Calculated properties

| Formula | Case | Functional | Remark | Result |
|---|---|---|---|---|
| In-Ga-Zn oxide (amorphous, 1:3:2 metal atomic ratio) | O atom (bonded to 1 In, 1 Ga and 2 Zn; 3.76 Å from the defect) at interstitial H (charge -1; as H on metal; nearest metals Zn at 1.8 Å, In at 1.9 Å, Ga at 2.7 Å, In at 3.2 Å and Ga at 3.2 Å) | HSE06 on r²SCAN geometries | such values missed their lab check; a learned potential made the glass; usually not the lowest form at this charge | quadrupole coupling C_Q of ¹⁷O -3.99 MHz |
| amorphous In-Ga-Zn oxide (In:Ga:Zn = 2:1:1) | O atom (bonded to 2 In, 1 Ga and 1 Zn at 1.96 to 2.18 Å), defect-free, quenched sample 6 | LAK on r²SCAN geometries | such values missed their lab check; a learned potential made the glass | quadrupole coupling C_Q of ¹⁷O 1.55 MHz |
| In-Ga-Zn oxide (amorphous, 5:1:6 metal atomic ratio) | O atom (bonded to 2 In, 1 Ga and 1 Zn; 2.55 Å from the defect) at an O vacancy (charge +2; the missing O was bonded to 3 In and 1 Zn; nearest metals In at 2.4 Å, In at 2.5 Å, Zn at 2.7 Å, In at 2.9 Å and Zn at 3.1 Å) | HSE06 on r²SCAN geometries | such values missed their lab check; a learned potential made the glass | quadrupole coupling C_Q of ¹⁷O -2.63 MHz |
| a-InGaZnO4 | O atom (bonded to 1 In and 2 Ga; 3.62 Å from the defect) at interstitial H (charge -1; as a hydroxyl; nearest metals Zn at 2.3 Å, Zn at 2.5 Å, Ga at 2.6 Å, Zn at 2.6 Å and Ga at 2.7 Å) | r2SCAN | such values missed their lab check; a learned potential made the glass; metals trap two of the electrons, and in HSE06 such forms are almost never as stable as charge +1 | quadrupole coupling C_Q of ¹⁷O 5.85 MHz; field-gradient asymmetry η 0.06 |
| a-InGaO (In:Ga = 2:1) | O atom (bonded to 3 In at 2.03 to 2.12 Å), non-defective cell, melt-quench realization 1 | r²SCAN with semicore states | such values missed their lab check; a learned potential made the glass | quadrupole coupling C_Q of ¹⁷O 5.07 MHz |
| In-Ga-Zn oxide (amorphous, 2:2:1 metal atomic ratio) | O atom (bonded to 2 In, 1 Ga and 1 Zn; 3.92 Å from the defect) at interstitial H (charge -1; as a hydroxyl; nearest metals In at 2.6 Å, In at 2.6 Å, In at 2.8 Å, Zn at 3.1 Å and In at 3.2 Å) | LAK on r²SCAN geometries | such values missed their lab check; a learned potential made the glass; metals trap two of the electrons, and in HSE06 such forms are almost never as stable as charge +1; includes a lasting rearrangement of the glass; the sign means little, as η is near 1 | quadrupole coupling C_Q of ¹⁷O 2.92 MHz |
| In-Ga-Zn oxide (amorphous, 3:1:2 metal atomic ratio) | O atom (bonded to 1 In, 1 Ga and 2 Zn; to 1 In, 1 Ga and 1 Zn without the defect; 2.76 Å from the defect) at interstitial H (charge +1; as a hydroxyl; nearest metals Zn at 2.3 Å, Zn at 2.4 Å, In at 2.6 Å, In at 2.6 Å and In at 2.8 Å) | LAK on r²SCAN geometries | such values missed their lab check; a learned potential made the glass | quadrupole coupling C_Q of ¹⁷O -2.35 MHz |
| In-Ga-Zn oxide (amorphous, 1:3:6 metal atomic ratio) | O atom (bonded to 1 Ga and 3 Zn; to 1 Ga and 2 Zn without the defect; 2.63 Å from the defect) at interstitial H (charge -1; as H on metal; nearest metals Zn at 1.6 Å, Zn at 1.7 Å, Ga at 2.3 Å, Zn at 2.8 Å and In at 3.1 Å) | r2SCAN | such values missed their lab check; a learned potential made the glass; usually not the lowest form at this charge | quadrupole coupling C_Q of ¹⁷O 4.34 MHz; field-gradient asymmetry η 0.84 |
| amorphous In-Ga-Zn oxide (In:Ga:Zn = 1:1:4) | O atom (bonded to 2 Ga and 2 Zn at 1.87 to 2.12 Å), defect-free, quenched sample 2 | LAK on r²SCAN geometries | such values missed their lab check; a learned potential made the glass | quadrupole coupling C_Q of ¹⁷O 2.81 MHz |
| amorphous In-Ga-Zn oxide (In:Ga:Zn = 1:1:2) | O atom (bonded to 1 In, 1 Ga and 1 Zn; 2.97 Å from the defect) at interstitial H (charge -1; as a hydroxyl; nearest metals Zn at 2.5 Å, Zn at 2.5 Å, Zn at 2.6 Å, Ga at 2.7 Å and In at 2.8 Å) | r2SCAN | such values missed their lab check; a learned potential made the glass; metals trap two of the electrons, and in HSE06 such forms are almost never as stable as charge +1; includes a lasting rearrangement of the glass | quadrupole coupling C_Q of ¹⁷O 4.92 MHz; field-gradient asymmetry η 0.22 |
| a-GaZnO (Ga:Zn = 1:5) | O atom (bonded to 4 Zn; 3.02 Å from the defect) at interstitial H (charge -1; as H on metal; nearest metals Zn at 1.7 Å, Zn at 1.8 Å, Zn at 2.6 Å, Zn at 3.3 Å and Zn at 3.3 Å) | HSE06 on r²SCAN geometries | such values missed their lab check; a learned potential made the glass; usually not the lowest form at this charge | quadrupole coupling C_Q of ¹⁷O 1.97 MHz |
| a-InGaO (In:Ga = 1:5) | O atom (bonded to 1 In and 2 Ga; to 1 In and 3 Ga without the defect; 2.19 Å from the defect) at an O vacancy (charge +2; the missing O was bonded to 1 In and 2 Ga; nearest metals Ga at 2.0 Å, In at 2.4 Å, Ga at 2.5 Å, Ga at 3.4 Å and Ga at 3.7 Å) | r2SCAN | such values missed their lab check; a learned potential made the glass; the structure isn't a minimum in HSE06; includes a lasting rearrangement of the glass | quadrupole coupling C_Q of ¹⁷O 4.57 MHz; field-gradient asymmetry η 0.72 |
| a-In2O3 | O atom (bonded to 4 In; 3.03 Å from the defect) at an O vacancy (charge 0; the missing O was bonded to 3 In; nearest metals In at 1.5 Å, In at 1.8 Å, In at 3.0 Å, In at 3.6 Å and In at 3.7 Å) | LAK on r²SCAN geometries | such values missed their lab check; a learned potential made the glass | quadrupole coupling C_Q of ¹⁷O 1.81 MHz |
| a-InGaO (In:Ga = 1:1) | O atom (bonded to 3 In and 1 Ga; 2.94 Å from the defect) at interstitial H (charge -1; as a hydroxyl; nearest metals Ga at 2.5 Å, In at 2.6 Å, Ga at 2.8 Å, In at 3.2 Å and In at 3.3 Å) | HSE06 on r²SCAN geometries | such values missed their lab check; a learned potential made the glass; metals trap two of the electrons, and in HSE06 such forms are almost never as stable as charge +1 | quadrupole coupling C_Q of ¹⁷O -2.20 MHz |
| a-GaZnO (Ga:Zn = 1:2) | O atom (bonded to 2 Ga and 2 Zn at 1.89 to 2.12 Å), non-defective cell, melt-quench realization 1 | r2SCAN | such values missed their lab check; a learned potential made the glass | quadrupole coupling C_Q of ¹⁷O 1.15 MHz; field-gradient asymmetry η 0.81 |